Computed values

- trigonal germanium ditelluride (P-3m1): r2SCAN+rVV10 volume 27 A^3/atom
- HfTiO4 (P21212): G0W0 with spin-orbit coupling calculated bandgap energy 4.5 eV [expt.: HfTiO4 (orthorhombic, Pbcn): optical gap = 3.42 eV (film, as deposited, indirect allowed transition, XPS Hf:Ti 0.48:0.52, optical absorption)]
- (210)-oriented CsCl-type TlLi surface: r2SCAN work function 3.4 eV
- (301)-oriented orthorhombic CuSbS surface (Pnma): r2SCAN surface energy γ 0.3 J/m2
- LaAu (Pnma): r2SCAN shear modulus G 18 GPa, elastic modulus 50 GPa
- Zr2SbP (P63/mmc): r2SCAN formation enthalpy -1.3 eV/atom
- SrGa2As2 (P2/m): a learned potential, on slabs that it relaxed and DFT didn't Wulff-averaged surface energy from slabs optimized by a machine learning interatomic potential without DFT relaxation 0.60 J/m2, fractional contribution of the dominant facet family to the Wulff surface area, using MLFF-relaxed rather than DFT-relaxed slabs 66 %, Wulff shape flatness (MLIP-relaxed slabs, no DFT relaxation) 1.07, equilibrium crystal shape (ECS) elongation from MLFF-relaxed slabs without DFT relaxation 1.13, equilibrium morphology sphericity (slabs optimised by ML potential, not by DFT) 0.806
- (102)-oriented tetragonal ordered InSb$_{0.5}$P$_{0.5}$ surface (I-42d): r2SCAN surface energy γ 0.6 J/m2